1. bare NiSi (010) substrate (Pnma axes, b < a, c), surface Ni atom (bonded to 4 Si, and to C and Zn of the adsorbate; 0.3 Å above the adsorbate-free surface's top heavy atom) beside intact adsorbed ZnMe2, coverage 0.89 per nm²: PBEsol ΔSCF on r2SCAN+rVV10 geometries (remark: its lab check passed, but had no case like this; the thin slab distorts; the surface is metastable, as it has a lower form; its calibration, in a metal, may not carry over; at best metastable, as a reacted form is lower) Ni 2p3/2 binding energy (referenced to the Fermi level, calibrated to one measured line) 852.85 eV
2. clean (110)-oriented NiAl surface, surface Ni atom (bonded to H, 6 Al and 3 Ni, and to As of the adsorbate; level with the adsorbate-free surface's top heavy atom; one of 2 alike) beside reacted AsH3 (split into AsH (on Al and Ni) and 2 × H (on Ni)), coverage 1.08 per nm²: RPBE ΔSCF on r2SCAN+rVV10 geometries (remark: its lab check passed, but had no case like this; other products may be lower) Ni 2p3/2 binding energy (referenced to the Fermi level, calibrated to one measured line) 852.89 eV, binding energy offset of the nickel 2p3/2 photoemission peak from the substrate's own peak 0.01 eV